DFT results

Q: What does Tersoff (force field) give for diamond (carbon) (biaxial ε∥ = +2%, (001) plane)?
A: The E_strain is 16.06 meV per atom and the ⟨σ∥⟩ (tension positive) is 21.87 GPa.

Q: What does PBE+rVV10L give for NaInSe2 [R-3m] (+1.2% biaxial strain in the (0001) plane)?
A: The E_strain is 2.007 meV per atom and the ⟨σ∥⟩ (tension positive) is 1.110 GPa.